Simulation summary

crystal  case  method  remark  result
reaction Rh(Me-amd)(CO)2* → Rh(CO)2* + Me-amd* on Rh(111) precovered with 15.9 Zn per nm²  1.57 nm² cell, Me-amd: N,N'-dimethylacetamidinate  rev-vdW-DF2  this method missed its lab check on clean surfaces' barriers; the saddle is mainly another motion than the bond's breaking  forward activation barrier from the adsorbed reactant 0.20 eV; E_a,app (from the gas-phase reactant) -1.12 eV; E_TS(covered) − E_TS(clean), both relative to the gas phase 2.17 eV
reaction MoH2Cp2* → MoH2(cyclo[CCHCHCHCH])(Cp)* + H* on Si-terminated tetragonal MoSi2(112) precovered with 3.6 N(CH3)2 per nm²  1.65 nm² cell  RPBE//rev-vdW-DF2  the reactant is unbound in this method, so this means little  forward activation barrier from the adsorbed reactant 1.82 eV
the reaction RuCl(CO)3* → RuCl(CO)2* + CO* on Al/Ru-terminated RuAl(110)  -  r²SCAN+rVV10//rev-vdW-DF2  the same calculation in rev-vdW-DF2 missed its lab check; the slab's lower magnetic state isn't used  forward activation barrier from the adsorbed reactant 0.15 eV
Al(N(CH3)2)(C2H5)* -> Al(C2H5)* + N(CH3)2* on D023-ZrAl3(110), Al terminated  -  r²SCAN+rVV10//rev-vdW-DF2  the same calculation in rev-vdW-DF2 missed its lab check  forward activation barrier from the adsorbed reactant 0.78 eV
elementary step Ir(CH2CHCH2)(CO)3* → Ir(CH2CCH2)(CO)3* + H* on NH-covered Ir(111) with 5.6 preadsorbed NH per nm²  1.61 nm² cell  optB88-vdW//rev-vdW-DF2  the same calculation in rev-vdW-DF2 missed its lab check on clean surfaces' barriers; a bond is so stretched that an adsorbate may be little more than its pieces; a ligand is bound by another atom than usual; the layer rearranges into a higher form than its reference, and a lower one may exist; an adsorbed state may be short-lived; the layer has a lower arrangement that the search missed; the search may have missed a lower arrangement of the layer  forward activation barrier from the adsorbed reactant 0.41 eV
reaction Ni(PF3)* → Ni* + PF3* on Ni-terminated δ-Ni2Si(100) (axes b < a < c) precovered with 15.3 Si per nm²  1.05 nm² cell  RPBE//rev-vdW-DF2  -  forward activation barrier from the adsorbed reactant 1.16 eV; reverse activation energy relative to the separately adsorbed products 0.29 eV
*CH2C(CH2)NCH decomposition to *CH2C(CH2)N + *CH over the Ni/Si-terminated (010) facet of NiSi (lattice constants b < a < c)  -  optB88-vdW//rev-vdW-DF2  the same calculation in rev-vdW-DF2 missed its lab check; the saddle has no imaginary mode on a rigid slab  forward activation barrier from the adsorbed reactant 1.09 eV
the reaction (CH3)3CNH2* → CH3C(CH2)(CH3)NH2* + H* on Ru(0001) precovered with 0.6 cymene per nm²  1.59 nm² cell, cymene: p-cymene  RPBE//rev-vdW-DF2  -  forward activation barrier from the adsorbed reactant 0.87 eV
WBr* → W* + Br* on tetragonal WSi2(112), Si termination plus 14.5 Si/nm² preadsorbed  1.24 nm² cell  RPBE//rev-vdW-DF2  the surface itself rearranges; the layer rearranges into a lower form than its reference; the barrier may be too high, as the path starts above the reactants' lowest state; the search may have missed a lower arrangement of the layer  forward activation barrier from the adsorbed reactant 0.74 eV
(CH3)3CN dissociation step Mo((CH3)3CN)2(N(CH3)2)2* → Mo((CH3)3CN)(N(CH3)2)2* + (CH3)3CN* on Mo(321), NH precoverage 9.0 nm⁻²  1.67 nm² cell  rev-vdW-DF2  this method missed its lab check on clean surfaces' barriers; the layer rearranges into a higher form than its reference, and a lower one may exist; it may split as it lands; the barrier may be far too high, as the path may not begin at the reactant's lowest pose; the search may have missed a lower arrangement of the layer; DFT didn't follow the whole path  forward activation barrier from the adsorbed reactant 2.46 eV
CH2CHCH(ad) → CH2CCH(ad) + H(ad) on Al/Rh-terminated RhAl(110) precovered with Al(CH3) at 5.9 × 10¹⁴ cm⁻²  1.01 nm² cell  RPBE//rev-vdW-DF2  the layer rearranges into a higher form than its reference, and a lower one may exist; an adsorbed state may be short-lived; the barrier may be far too high, as the path may not begin at the reactant's lowest pose; only an estimate, as no saddle converged  forward activation barrier from the adsorbed reactant 1.40 eV
reaction AlH(acac)* → Al(acac)* + H* on Al-terminated NiAl(100)  acac: acetylacetonate  optB88-vdW//rev-vdW-DF2  the same calculation in rev-vdW-DF2 missed its lab check  forward activation barrier from the adsorbed reactant 0.61 eV